PrRu2Si2 (001) (I4/mmm, tetragonal) by r²SCAN => vacuum work function 2.08 eV
tetragonal PtS(101)/chalcopyrite CuBS2(110) by r²SCAN+rVV10 => interfacial work of separation 0.519 J/m², minimum distance across the interface d_min 2.03 Å, dipole potential step across the interface 0.361 eV
R-3m Bi2Te3(0001) on R-3c Ga2O3(0001) by r²SCAN+rVV10 => interfacial work of separation 0.404 J/m², minimum distance across the interface d_min 2.77 Å, dipole potential step across the interface -0.651 eV
Fm-3m NiSi2(111) on Pmc21 InGaN2(010) [wurtzite (10-10)] by r²SCAN+rVV10 (remark: this method failed a lab check: work of separation) => interfacial work of separation 2.46 J/m²